Simulation summary

Crystal; Case; Theory; Remark; Bader charge on the attacked Ge atom [e]; Bader charge q(Se) of the leaving atom [e]; AIM charge on the oxygen atom from the reactant molecule [e]; net atomic charge of the transferred H from Bader analysis [e]
amorphous GeSe; reaction Ge-Se + CH3OH → Ge-OCH3 + H-Se of one molecule with one Ge-Se bond, at one 2.36 Å bond picked for a low transition state, with the attacked Ge bonded to 4 Se, and the leaving Se to 2 Ge at an angle of 97° to the bond, at the transition state; r²SCAN+rVV10; "a learned potential made the glass; a higher saddle may lie on the way"; 1.26; -0.55; -1.16; 0.34